Calculated properties

PtAu5 (Cmmm), (010) surface, 6.0 Å film
functional: PBEsol
specific surface energy: 1.30 J m⁻²

NbMo(100) slab (P4/nmm), 6.8 Å thick film
functional: HSEsol
work function Φ: 4.70 eV

LaPd4AlIn (I-4m2)
functional: PET-OMat-S (machine-learned potential)
transverse sound velocity vt of the polycrystalline aggregate: 1.851 km s⁻¹
ΘD (elastic): 234.1 K

PtNi2 (Cmcm), (010) surface, 11.0 Å film
functional: PBEsol
DOS near EF (about ±0.2 eV): 1.493 states/eV per atom
largest local magnetic moment (spin contribution): 0.795 Bohr magnetons

Mg2MnNi3(10-10) slab (P63/mmc), 12.7 Å thick film
functional: HISS
remark: doubtful: it includes the strain energy of another functional's geometry
specific surface energy: 1.01 J m⁻²

Cu3Au5In (Imm2)
functional: PBEsol
bulk modulus K: 153 GPa

Cd2OS (Cm), neutral O vacancy (site 1 of 2), 32-atom cell
functional: RS-DDH
calculated max. energy gap near EF: 2.040 eV
calculated highest occupied to lowest unoccupied eigenvalue gap: 2.040 eV

ZrTa2NbN4 (P4mm), Hf on the Zr site, sublattice concentration 1/4
functional: HSE06
substitution energy E_sub: 0.10 eV

Fe5Pt (R-3m), (11-20) surface, 5.8 Å film
functional: HSE06
remark: not the ground state
magnetic moment per atom: 2.79 μB per atom

PdNi2Al3(110) slab (P4/mmm), 10.3 Å thick film
functional: PBEsol
calculated energy band gap: 0.00 eV

Cd4SnSe5 (I4/mmm)
functional: PET-MAD-S 1.6 (machine-learned potential)
G_Hill: 28.69 GPa
VRH Young's modulus: 74.26 GPa
elastic stiffness constant C11: 95.53 GPa
elastic stiffness constant C12: 46.74 GPa
elastic stiffness constant C13: 37.66 GPa
elastic stiffness constant C33: 106.5 GPa

Ag2Zn2TeO6(010) slab (C2/m), 13.8 Å thick film
functional: HSE06
calculated energy band gap: 2.27 eV

TiPt4Se5Te5 (P3m1), neutral native Ti interstitial, 45-atom supercell, referenced to the pure elements
functional: r2SCAN+D3(BJ)
ΔEf: -1.74 eV

AuCu3-type UAl3(111) slab, 4.9 Å thick film
functional: PBEsol+SOC
remark: not the ground state
DOS near EF (about ±0.2 eV): 1.790 states/eV per atom
largest local magnetic moment (spin contribution): 1.816 Bohr magnetons
maximum magnitude of the site-projected orbital moment: 1.910 Bohr magnetons

Ba4GaFeSe2 (Pm)
functional: PBEsol
DOS near EF (about ±0.4 eV): 0.834 states/eV per atom
spin polarization near the Fermi level: -29.46 %
largest local magnetic moment (spin contribution): 2.351 Bohr magnetons
ΔE_mix vs. Cmcm Ba2GaSe and Cmcm Ba2FeSe: 11.25 meV per atom

RhAsS(001) slab (P213), 5.8 Å thick film
functional: HSE06
calculated energy band gap: 0.95 eV
experiment: bulk RhAsS (phase not stated): band gap 1.2 eV

HfAuAg(100) slab (P4/nmm), 8.6 Å thick film
functional: PBEsol
work function Φ: 3.83 eV

HfTi3Zn8 (P3m1), neutral Zn monovacancy (site 3 of 4), 36-atom supercell, referenced to the pure elements
functional: PBEsol
ΔEf: 1.81 eV

PdNiSn2(10-10) slab (P-3m1), 3.5 Å thick film
functional: AM05
remark: doubtful
work function Φ: 4.21 eV

SrAgBi (P63mc), (11-20) surface, 4.9 Å film
functional: HSE06
calculated energy band gap: 0.62 eV

In2Ga4BP7 (Cm), Pb substituting for In (site 2 of 2), 1 in 4
functional: r²SCAN
substitution energy E_sub: 1.98 eV

Ru2NiAg (Cmmm), In substituting for Ag, 1 in 9
functional: r2SCAN+rVV10
DOS near EF (about ±0.4 eV): 1.337 states/eV per atom

K2RuBr6(001) slab (C2/m), 11.8 Å thick film
functional: HSE06
largest local magnetic moment (spin contribution): 1.597 Bohr magnetons

Sr2Cu2ZnO2S2(100) slab (I4/mmm), 7.9 Å thick film
functional: HSE06
average distance from each atom to its closest neighbor: 2.238 Å
distance between the top and bottom atomic planes of the slab: 6.906 Å
shortest interatomic distance: 1.999 Å